Simulation summary

We ran MACE-MPA-0 (machine-learned potential) on Zr₄ZnC₂Bi (space group P6̄m2) ((101̄0) plane strained biaxially by -2%) and found that its volume per atom is 17.5 Å3/atom.
We ran PBEsol on MnFe₅ (space group Amm2) and found that its volume per atom is 9.9 Å3/atom.
We ran PBEsol on Fe₃Sn₂ (space group R3̄m) and found that its volume per atom is 15.5 Å3/atom.
When ordered Hf₀.₅Zr₀.₅B₂ (space group P6/mmm) ((101̄0) plane strained biaxially by -3%) is calculated with LDA, the volume per atom is 9.2 Å3/atom.